First-principles data

He + Tl system (two neutral atoms in free space), lowest state identified, negative values mean the thallium end is negative | scalar-relativistic r2SCAN | dipole moment (1.4 Å apart): -2.10 D | dipole moment (1.5 Å apart): -1.82 D | dipole moment (1.6 Å apart): -1.56 D | dipole moment (1.8 Å apart): -1.11 D | dipole moment (2 Å apart): -0.77 D | dipole moment (2.2 Å apart): -0.52 D
gaseous LaCp2(CF3) | PBE0-D3(BJ) | dipole moment: 3.99 D | HOMO energy: -6.76 eV | theoretical HOMO-LUMO gap: 5.28 eV | zero-point energy: 469.3 kJ/mol | standard entropy at 298 K: 527 J/(mol K) | harmonic wavenumber of the strongest infrared band: 793 cm-1
gaseous Mo(CO)(PF3), name: carbonyl(trifluorophosphine)molybdenum | ωB97M-V without VV10//ωB97X-D3(BJ) (remark: a ground state's spin is unsure) | dipole moment: 6.00 D
gaseous NiH(OH)(PF3)3 | ωB97X-D3(BJ) (remark: a species has a lower, rearranged form) | dipole moment: 1.79 D
gaseous CuEt | PBE0-D3(BJ) | dipole moment: 1.48 D | HOMO energy: -6.01 eV | theoretical HOMO-LUMO gap: 4.31 eV | zero-point energy: 167.9 kJ/mol | standard entropy at 298 K: 288 J/(mol K) | harmonic wavenumber of the strongest infrared band: 1158 cm-1
gaseous SiHMe(OEt), name: ethoxohydrido(methyl)silicon | ωB97M-V without VV10//ωB97X-D3(BJ) | dipole moment: 0.52 D
F + Re system (two neutral atoms in free space), lowest state identified, negative values mean the rhenium end is negative | scalar-relativistic r2SCAN | dipole moment (0.2 Å apart): -0.30 D | dipole moment (0.25 Å apart): -0.91 D | dipole moment (0.3 Å apart): 0.22 D | dipole moment (0.35 Å apart): 2.16 D | dipole moment (0.4 Å apart): -0.10 D | dipole moment (0.45 Å apart): -0.69 D
gaseous [Sb(OEt)3]2 | PBE0-D3(BJ) | dipole moment: 1.24 D | HOMO energy: -7.02 eV | theoretical HOMO-LUMO gap: 6.47 eV | zero-point energy: 1111.7 kJ/mol | standard entropy at 298 K: 790 J/(mol K) | harmonic wavenumber of the strongest infrared band: 512 cm-1
gaseous In(SiHCl2)Cl2 | ωB97X-D3(BJ) | dipole moment: 2.81 D
gaseous Mg(OAc)2 | PBE0-D3(BJ) | dipole moment: 0.04 D | HOMO energy: -8.55 eV | theoretical HOMO-LUMO gap: 8.18 eV | zero-point energy: 271.6 kJ/mol | standard entropy at 298 K: 412 J/(mol K) | harmonic wavenumber of the strongest infrared band: 1588 cm-1
gaseous CaH2 | PBE0-D3(BJ) | dipole moment: 4.21 D | HOMO energy: -5.78 eV | theoretical HOMO-LUMO gap: 4.16 eV | zero-point energy: 17.1 kJ/mol | standard entropy at 298 K: 221 J/(mol K) | harmonic wavenumber of the strongest infrared band: 1255 cm-1
P + Cd system (two neutral atoms in free space), lowest state identified, negative values mean the cadmium end is negative | scalar-relativistic r2SCAN | dipole moment (1.2 Å apart): 0.81 D | dipole moment (1.3 Å apart): 1.17 D | dipole moment (1.4 Å apart): 1.56 D | dipole moment (1.5 Å apart): 1.96 D | dipole moment (1.6 Å apart): 2.36 D | dipole moment (1.8 Å apart): 3.09 D
F + Ba system (two neutral atoms in free space), lowest state identified, negative values mean the barium end is negative | scalar-relativistic r2SCAN | dipole moment (0.2 Å apart): 3.21 D | dipole moment (0.25 Å apart): 2.02 D | dipole moment (0.3 Å apart): 2.92 D | dipole moment (0.35 Å apart): -1.50 D | dipole moment (0.4 Å apart): -0.85 D | dipole moment (0.45 Å apart): -0.52 D
gaseous CoMe, name: methylcobalt | ωB97M-V without VV10//ωB97X-D3(BJ) | dipole moment: 2.06 D
gaseous SnCl(OH)3 | PBE0-D3(BJ) | dipole moment: 1.29 D | HOMO energy: -9.35 eV | theoretical HOMO-LUMO gap: 7.20 eV | zero-point energy: 106.9 kJ/mol | standard entropy at 298 K: 396 J/(mol K) | harmonic wavenumber of the strongest infrared band: 3891 cm-1
gaseous Pd(CO)2, name: dicarbonylpalladium | ωB97M-V without VV10//ωB97X-D3(BJ) | dipole moment: 0.34 D
He + Na system (two neutral atoms in free space), lowest state identified, negative values mean the sodium end is negative | scalar-relativistic r2SCAN | dipole moment (1.2 Å apart): -2.75 D | dipole moment (1.3 Å apart): -2.82 D | dipole moment (1.4 Å apart): -2.85 D | dipole moment (1.5 Å apart): -2.84 D | dipole moment (1.6 Å apart): -2.79 D | dipole moment (1.8 Å apart): -2.60 D
Co + In system (two neutral atoms in free space), lowest state identified, negative values mean the indium end is negative | scalar-relativistic r2SCAN | dipole moment (0.3 Å apart): 1.60 D | dipole moment (0.35 Å apart): 0.86 D | dipole moment (0.4 Å apart): 1.83 D | dipole moment (0.45 Å apart): 0.89 D | dipole moment (0.5 Å apart): 1.39 D | dipole moment (0.6 Å apart): 1.69 D
gaseous SiCl(NH2)3 | PBE0-D3(BJ) | dipole moment: 2.43 D | HOMO energy: -7.21 eV | theoretical HOMO-LUMO gap: 6.79 eV | zero-point energy: 214.4 kJ/mol | standard entropy at 298 K: 355 J/(mol K) | harmonic wavenumber of the strongest infrared band: 1570 cm-1
an isolated pair of neutral Li and W atoms, lowest electronic state found, positive if the W end is positive | scalar-relativistic r2SCAN | dipole moment (0.9 Å apart): 1.83 D | dipole moment (1 Å apart): 1.53 D | dipole moment (1.1 Å apart): 1.10 D | dipole moment (1.2 Å apart): 0.59 D | dipole moment (1.3 Å apart): -0.01 D | dipole moment (1.4 Å apart): -0.65 D
gaseous NbOF3 | PBE0-D3(BJ) | dipole moment: 1.19 D | HOMO energy: -10.72 eV | theoretical HOMO-LUMO gap: 8.44 eV | zero-point energy: 25.6 kJ/mol | standard entropy at 298 K: 322 J/(mol K) | harmonic wavenumber of the strongest infrared band: 715 cm-1
N + Ne system (two neutral atoms in free space), lowest state identified, negative values mean the neon end is negative | scalar-relativistic r2SCAN | dipole moment (2.2 Å apart): 0.23 D | dipole moment (2.4 Å apart): 0.12 D | dipole moment (2.6 Å apart): 0.06 D
N + Cd system (two neutral atoms in free space), lowest state identified, negative values mean the cadmium end is negative | scalar-relativistic r2SCAN | dipole moment (1 Å apart): -0.67 D | dipole moment (1.1 Å apart): 0.12 D | dipole moment (1.2 Å apart): 0.95 D | dipole moment (1.3 Å apart): 1.77 D | dipole moment (1.4 Å apart): 2.50 D | dipole moment (1.5 Å apart): 3.11 D
gaseous Co3(CO)9Se, from the crystal with space group P-1, 2 formula units per primitive cell | rev-vdW-DF2 | dipole moment: 1.19 D | mean Co-C bond length: 1.783 Å | mean Co-Se bond length: 2.285 Å | mean bridged Co-Co distance: 2.649 Å
gaseous GaC9H16NO, the monomer of Ga2(C7H10NO)2(Me)4 (C7H10NO has SMILES [O-]N=C1CC2CCC1C2), from the crystal with space group C2/c, 2 formula units per primitive cell | rev-vdW-DF2 | dipole moment: 2.43 D
gaseous Hf(OSi(OH)(OSiH3)2)Cp2Cl | ωB97X-D3(BJ) | dipole moment: 5.17 D
gaseous Rh(SiH3)2Cp | ωB97X-D3(BJ) | dipole moment: 4.11 D
Cr + W system (two neutral atoms in free space), lowest state identified, negative values mean the tungsten end is negative | scalar-relativistic r2SCAN | dipole moment (1.3 Å apart): -1.68 D | dipole moment (1.4 Å apart): -1.77 D | dipole moment (1.5 Å apart): -1.87 D | dipole moment (1.6 Å apart): -1.78 D | dipole moment (1.8 Å apart): -1.22 D | dipole moment (2 Å apart): -1.12 D
gaseous Al(CH3CH(CH2)CH3)2(dmap), dmap: 1-dimethylamino-2-propoxide | PBE0-D3(BJ) | dipole moment: 4.75 D | HOMO energy: -6.22 eV | theoretical HOMO-LUMO gap: 5.81 eV | zero-point energy: 1093.7 kJ/mol | standard entropy at 298 K: 616 J/(mol K)
gaseous Ir(HCOO)(CO)2 | ωB97X-D3(BJ) | dipole moment: 1.14 D
Na + Ca system (two neutral atoms in free space), lowest state identified, negative values mean the calcium end is negative | scalar-relativistic r2SCAN | dipole moment (0.9 Å apart): 2.30 D | dipole moment (1 Å apart): 1.95 D | dipole moment (1.1 Å apart): 1.75 D | dipole moment (1.2 Å apart): 1.63 D | dipole moment (1.3 Å apart): 1.54 D | dipole moment (1.4 Å apart): 1.87 D
gaseous Rh(C6H8)(C5H4Me) (C6H8 has SMILES C1=CCCC=C1), from the crystal with space group P21/c, 4 formula units per primitive cell, hypothetical packing copied from the Ir analogue | rev-vdW-DF2 | dipole moment: 0.47 D | mean Rh-C bond length: 2.186 Å